Q: What does r2SCAN meta-GGA give for Ca6PtZn5 in Cmmm?
A: The interband part of Im ε(ω) at a photon energy of 3 eV is 7.0 and the interband part of Im ε(ω) at a photon energy of 5 eV is 3.9.

Task: estimate the r2SCAN meta-GGA result for Hf2NbPd in P4/mmm.
Answer: interband part of Im ε(ω) at a photon energy of 3 eV 11 and interband part of Im ε(ω) at a photon energy of 5 eV 12

Task: estimate the r2SCAN meta-GGA result for orthorhombic CuPt2Rh in Cmmm.
Answer: interband part of Im ε(ω) at a photon energy of 0.5 eV 146, interband part of Im ε(ω) at a photon energy of 0.75 eV 77, interband part of Im ε(ω) at a photon energy of 1 eV 47, interband part of Im ε(ω) at a photon energy of 1.25 eV 32, interband part of Im ε(ω) at a photon energy of 1.5 eV 27 and interband part of Im ε(ω) at a photon energy of 2 eV 19

Task: estimate the r2SCAN meta-GGA result for Ca2SnBiN in P4/mmm.
Answer: interband part of Im ε(ω) at a photon energy of 0.5 eV 36, interband part of Im ε(ω) at a photon energy of 0.75 eV 38, interband part of Im ε(ω) at a photon energy of 1 eV 32, interband part of Im ε(ω) at a photon energy of 1.25 eV 27, interband part of Im ε(ω) at a photon energy of 1.5 eV 22 and interband part of Im ε(ω) at a photon energy of 2 eV 16

Q: What does r2SCAN+rVV10 give for rhombohedral EuRbS2 in R-3m?
A: The interband part of Im ε(ω) at a photon energy of 3 eV is 0.64 and the interband part of Im ε(ω) at a photon energy of 5 eV is 3.1.

Task: estimate the r2SCAN meta-GGA result for monoclinic Nb2Se2S in P2_1/m.
Answer: interband part of Im ε(ω) at a photon energy of 0.5 eV 38, interband part of Im ε(ω) at a photon energy of 0.75 eV 23, interband part of Im ε(ω) at a photon energy of 1 eV 15, interband part of Im ε(ω) at a photon energy of 1.25 eV 9.4, interband part of Im ε(ω) at a photon energy of 1.5 eV 7.0 and interband part of Im ε(ω) at a photon energy of 2 eV 9.8

Q: What does r2SCAN meta-GGA give for tetragonal Sn3Ag4MgSr2 in P-4m2?
A: The interband part of Im ε(ω) at a photon energy of 0.5 eV is 73, the interband part of Im ε(ω) at a photon energy of 0.75 eV is 32, the interband part of Im ε(ω) at a photon energy of 1 eV is 22, the interband part of Im ε(ω) at a photon energy of 1.25 eV is 19, the interband part of Im ε(ω) at a photon energy of 1.5 eV is 16 and the interband part of Im ε(ω) at a photon energy of 2 eV is 10.

Q: What does r2SCAN meta-GGA give for tetragonal Ru4Sc5Ge in P4/mmm?
A: The interband part of Im ε(ω) at a photon energy of 0.5 eV is 51, the interband part of Im ε(ω) at a photon energy of 0.75 eV is 15, the interband part of Im ε(ω) at a photon energy of 1 eV is 12, the interband part of Im ε(ω) at a photon energy of 1.25 eV is 32, the interband part of Im ε(ω) at a photon energy of 1.5 eV is 16 and the interband part of Im ε(ω) at a photon energy of 2 eV is 14.